1. zircon-type HfSiO4, V(Hf), charge -1, spin 1/2, about C1 symmetry, nucleus: Si with 4 O at 1.58 to 1.66 Å, 3.24 Å from the atom with the most spin: r2SCAN on HSE06 geometries (remark: this charge is never the stable one) Voronoi spin population of the atom -0.001 electrons
2. 2H-MoSe2 [P6_3/mmc], Cl(Se): r2SCAN+rVV10 Bader charge of the Cl atom in charge state +1 -0.55 e, Bader charge of the Cl atom in charge state 0 -0.58 e, Bader charge of the Cl atom in charge state -1 -0.62 e
3. bare Mo(110), reaction Mo(PhEt)2 → C16H19Mo* + H* (by C-H scission; Mo(PhEt)2 = bis(ethylbenzene)molybdenum) at a full inhibitor layer of ethanol (bound by EtOH → C2H5O* + ½ H2; 5.9 per nm²), less one molecule per cell,, 1.54 nm² cell: rev-vdW-DF2//r2SCAN+rVV10 (remark: not checked against measurements; an unconfirmed saddle; the inhibitors move aside, over an unknown barrier; the reference layer relaxed to a lower form) transition-state energy relative to the separated reactants 0.51 eV, barrier height measured from the adsorbed state 1.15 eV, ETS(inhibited) − ETS(uninhibited), each at its best site 3.60 eV
4. amorphous In-Zn mixed oxide with a molar In-to-Zn ratio of 1:3, O atom (neighbours Zn at 1.99 Å (which has 4 O), Zn at 2.04 Å (5 O), Zn at 2.05 Å (5 O), In at 2.14 Å (5 O); 3.56 Å from the defect) at an O vacancy (charge 0; the missing O was bonded to 2 In and 2 Zn; nearest metals In at 1.7 Å, Zn at 2.3 Å, In at 2.5 Å, Zn at 2.6 Å and Zn at 3.1 Å), broadening = 1 eV, energy calibrated to expt. ZnO peak: r2SCAN with a full core hole (remark: such values missed their lab check; a learned potential made the glass; it may ionize in a larger cell; includes a lasting rearrangement of the glass) oxygen K-edge XAS onset (0.25 Mb cross-section threshold) 531.58 eV, intensity-weighted mean energy of the O K-edge absorption (528–548 eV) 538.39 eV, E_peak of the O K-edge absorption (single peak) 537.0 eV